Calculated properties

crystal  theory  remark  result
Hf₃Zr/HfSiO₄ interface  r2SCAN  a learned potential made the glass  electrode work function (WF) after interface cleavage 3.340 eV; unrelaxed work of separation 3.386 J m-2
crystalline MoRu/HfO₂ interface, interfacial oxygen 7 nm⁻²  r2SCAN  a learned potential made the glass  electrode work function (WF) after interface cleavage 5.745 eV; unrelaxed work of separation 2.677 J m-2
largely disordered Pb₃Ru/Al₂O₃ interface, interfacial oxygen 7 nm⁻²  r2SCAN  a learned potential made the glass  electrode work function (WF) after interface cleavage 4.088 eV
crystalline Ru₃Zr/Al₂O₃ interface, interfacial oxygen 4.5 nm⁻²  r2SCAN  a learned potential made the glass  electrode work function (WF) after interface cleavage 3.922 eV; unrelaxed work of separation 2.837 J m-2